DFT results

Formula & Space group & System & Method & Remark & Computed band gap [eV] & experiment \\
\hline
rhombohedral Al₂Ga₂BP₅ & R3m, rhombohedral & - & HSEsol & - & 1.61 & - \\
trigonal BeHg₃Te₄ (beryllium mercury telluride) & P3m1, trigonal & - & DFT (r2SCAN) & doubtful: the gap is so narrow that the bands may be crossed or inverted & 0.04 & - \\
FrInO2 & I-42d & +2% uniaxial strain along [100] & DFT (PBEsol) & - & 1.63 & - \\
rocksalt indium nitride & Fm-3m, cubic & - & PBEsol+D3 & - & 0.15 & InN (phase not stated): band gap 0.7 eV (approximate, revised value) \\
orthorhombic K₃H₂F & Immm, orthorhombic & external pressure of 1.5 GPa & hybrid DFT (HSE06) & - & 4.99 & - \\
ferroelectric LiNbO3 & R3c & -1% biaxial strain in the (11-20) plane & DD-r2SCANH & - & 5.82 & unstrained LiNbO3 (R3c): band gap 4.0 eV (approximate) \\
Hf2ZrInC & P4/mmm & - & DFT (LDA) & - & 0.00 & - \\
La3Zn2Ge & Cmmm & - & hybrid DFT (HSE06) & - & 0.00 & - \\
hexagonal LaFBr₂ & P6₃/mmc, hexagonal & -1.5% uniaxial deformation along [11-20] & r2SCAN+D3(BJ) & - & 4.13 & - \\
tetragonal MgAg₂Sn intermetallic & P4/mmm, tetragonal & - & hybrid DFT (HSE06) & - & 0.00 & - \\
RbCO3 & R-3c & -2.4% biaxial strain in the (11-20) plane & DFT (LDA) & - & 0.00 & - \\
Tl2Ga2S3Te & P3m1 & - & HSE06+D3(BJ) & - & 0.71 & - \\